## CoTaV in P4/nbm
PBEsol results
mean density of states in a window of roughly ±0.4 eV centred on EF: 1.091 states/eV per atom
Voigt–Reuss–Hill shear modulus: 73.59 GPa
Young's modulus E in the Hill approximation: 199.5 GPa
C11: 342.0 GPa
C12: 196.2 GPa
C13: 154.1 GPa

## CaCl2HgO2Pb in Cm
PBEsol results
formation energy per atom: -1.6 eV/atom